Computed values

TlSbTe2 (R-3m) by HSE → calculated energy gap 0.34 eV
WNb2Ta3Si2 (No. 5) by GGA-PBE → calculated energy gap 0.00 eV
GaAg4Tm (No. 186) by r²SCAN (remark: 4f levels left out) → calculated energy gap 0.00 eV
Mn2GeO4 (manganese(II) orthogermanate) (No. 122) by GGA-PBEsol → calculated energy gap 0.71 eV